Calculated properties

According to transition-state theory on r²SCAN+rVV10, the reaction MoCl4* + H2 → MoHCl3* + HCl on non-crystalline SiO2 with 4.1 OH nm⁻², on which O-H* + MoCl5 → O-MoCl4* + HCl has taken place (cell footprint 1.45 nm², gas pressure set to 10 Pa) (remark: not checked against measurements; from a constrained structure, not a true saddle; one patch of a glass that a learned potential made; the precursor's own reaction is doubtful; the slab has a lower form; with estimated vibrations) has a log10 of the net rate per site in s⁻¹ at 150 °C, for this reaction in the absence of competing ones of -7.0, a log10 of the net rate per site in s⁻¹ at 250 °C, for this reaction in the absence of competing ones of -4.8, a log10 of the net rate per site in s⁻¹ at 350 °C, for this reaction in the absence of competing ones of -3.3 and a log10 of the net rate per site in s⁻¹ at 450 °C, for this reaction in the absence of competing ones of -2.3.